First-principles data

At the rVV10 level, C10H14O4Ni (P-1) shows a computed band gap of 1.25 eV.